Task: estimate the DFT (PBEsol) result for a neutral Co-on-Cr antisite in V4CrCo (space group P4/mmm) (24-atom cell, from the pure elements).
Answer: formation energy E_f -0.10 eV

Task: estimate the r2SCAN meta-GGA result for La2Au4Zn2AlGa (space group C222) (remark: doubtful: two programs disagree under PBEsol).
Answer: unit-cell edge length a 6.160 angstrom and b 11.15 angstrom

Q: What does rev-vdW-DF2 give for rhombohedral CaAu2Al(11-20) (space group R-3m) (4.5 Å film)?
A: The work function φ is 3.40 eV.

Q: What does DFT-LDA give for monoclinic Sn3Si5CGe7 (space group Cm)?
A: The DOS within ~0.4 eV of EF is 0.096 states/eV per atom.

Q: What does MACE-MPA-0 (machine-learned potential) give for orthorhombic CoCrAs2 (space group Pmn2_1)?
A: The formation energy from the elements is -0.22 eV atom⁻¹.

Task: estimate the MACE-MPA-0 (machine-learned potential) result for hexagonal HgP2(11-20) (space group P6_3/mmc) (8.2 Å film).
Answer: γ_surf 0.29 J/m2

Task: estimate the HSE06 hybrid DFT result for scandium substituting for vanadium (Sc_V) in orthorhombic V2O5 (space group Pmmn) (1 in 8).
Answer: calculated max. energy gap near EF 2.925 eV, calculated ε(lowest unoccupied) − ε(highest occupied) 2.925 eV, M_tot per cell 2 Bohr magnetons and maximum local spin moment 1.621 Bohr magnetons
Experiment gives undoped V2O5 (Pmmn) a band gap of 2.35 eV.

Q: What does vdW-DF-C09 give for cubic Ca8PN4(001) (space group F-43m) (15.7 Å film) (remark: doubtful: it includes the strain energy of another functional's geometry)?
A: The γ_surf is 0.73 J/m2.

Task: estimate the SCAN+rVV10 result for a neutral N vacancy (site 5 of 6) in GaAl5N6 (space group Amm2) (48-atom cell, from the pure elements) (remark: doubtful: it includes the strain energy of another functional's geometry).
Answer: formation energy E_f 6.11 eV

Q: What does DFT (PBEsol) give for a neutral nitrogen vacancy (V_N) (site 5 of 8) in monoclinic ScAlN2 (space group Pm) (32-atom cell)?
A: The calculated max. energy gap near EF is 1.932 eV and the calculated ε(lowest unoccupied) − ε(highest occupied) is 0.000 eV.

Q: What does DFT (PBEsol) give for monoclinic Zr2MoN3(100) (space group C2/m) (11.4 Å film)?
A: The DOS within ~0.2 eV of EF is 0.364 states/eV per atom.

Task: estimate the DFT-LDA result for a two-dimensional crystal of orthorhombic Ge4SSe3 (space group Cmc2_1) (1 layer).
Answer: average electron effective mass 0.18 mₑ

Task: estimate the DFT (PBEsol) result for tetragonal Cs2VOF5(100) (space group I4mm) (9.3 Å film).
Answer: calculated minimum direct band gap 2.661 eV

Task: estimate the HSE06 hybrid DFT result for a neutral Pt-on-La antisite (site 6 of 7) in La7RuPt4 (space group Cm) (36-atom cell).
Answer: DOS within ~0.4 eV of EF 0.554 states/eV per atom

Task: estimate the r2SCAN meta-GGA result for Cu2SnTe3 (space group Cm).
Answer: mean atomic volume 28.7 Å³ per atom

Q: What does HSE06 hybrid DFT give for rhombohedral TiIr2RhAl4(11-20) (space group R-3m) (10.7 Å film) (remark: not the ground state; doubtful: it includes the strain energy of another functional's geometry)?
A: The γ_surf is 1.76 J/m2.

Task: estimate the DFT (PBEsol) result for monoclinic In5GaN2As4 (space group Cm).
Answer: formation energy from the elements 0.05 eV atom⁻¹

Task: estimate the r2SCAN+SOC result for neutral scandium on the lanthanum site (Sc_La) in cubic LaScAgGa (space group F-43m) (32-atom cell).
Answer: DOS within ~0.4 eV of EF 0.766 states/eV per atom

Q: What does r2SCAN meta-GGA give for iron substituting for nickel (Fe_Ni) (site 2 of 3) in orthorhombic Sr2Ni4Ga3Sn (space group C222) (1 in 12)?
A: The substitutional energy is 1.09 eV.

Task: estimate the HSEsol result for the (100) surface of MgNb2Ir2 (space group P4/mbm) (7.6 Å film).
Answer: work function φ 4.25 eV

Q: What does HSE06 hybrid DFT give for the (100) surface of YCuAs2 (space group I4/mmm) (9.6 Å film)?
A: The calculated electronic band gap is 0.00 eV.

Task: estimate the HSE06 hybrid DFT result for a neutral selenium vacancy (V_Se) (site 3 of 3) in rhombohedral Cd7S4Se3 (space group R3m) (42-atom cell).
Answer: calculated max. energy gap near EF 1.749 eV and calculated ε(lowest unoccupied) − ε(highest occupied) 1.749 eV

Q: What does OFR2 give for lead substituting for iridium (Pb_Ir) in orthorhombic Hf2ZrIrN (space group Cmcm) (1 in 6) (remark: doubtful: it includes the strain energy of another functional's geometry)?
A: The substitutional energy is 2.58 eV.

Q: What does PET-MAD-S 1.6+D3(BJ) (machine-learned potential) give for tetragonal SrAgTeF (space group P4/nmm)?
A: The mean atomic volume is 22.3 Å³ per atom.

Task: estimate the DFT (PBEsol) result for monoclinic MgAgCl3(110) (space group P2_1/m) (13.1 Å film).
Answer: average distance from each atom to its closest neighbor 2.433 angstrom, extent of the slab's atomic coordinates along the surface normal 12.52 angstrom and shortest interatomic distance 2.298 angstrom

Q: What does r2SCAN+SOC give for a neutral copper vacancy (V_Cu) (site 3 of 3) in tetragonal Ba2Cu4GeSb3 (space group P-4m2) (30-atom cell)?
A: The DOS within ~0.4 eV of EF is 0.367 states/eV per atom.

Q: What does GAM give for tetragonal FeCo2Al3(110) (space group P4/mmm) (6.0 Å film) (remark: doubtful)?
A: The total magnetic moment per atom is 0.48 μB/atom.

Q: What does DFT (PBEsol) give for orthorhombic Pd4Te (space group Fdd2)?
A: The DOS within ~0.2 eV of EF is 0.669 states/eV per atom.

Q: What does DFT (PBEsol) give for the (111) surface of La6NiSn2 (space group Fm-3m) (11.7 Å film)?
A: The work function φ is 2.86 eV.

Q: What does rVV10 give for Cd substituting for Hg in HHgOF (space group P212121) (1 in 8)?
A: The substitutional energy is -2.05 eV.

Q: What does HISS give for lead substituting for molybdenum (Pb_Mo) (next to 9 Mo, 2 Ta and 3 Ti) in orthorhombic Ti3TaMo8 (space group Immm) (1 in 24)?
A: The DOS within ~0.4 eV of EF is 0.509 states/eV per atom.

Task: estimate the DFT-LDA result for oxygen substituting for selenium (O_Se) (site 3 of 4) in 4Ha-TaSe2 (12.5% O).
Answer: DOS within ~0.4 eV of EF 0.656 states/eV per atom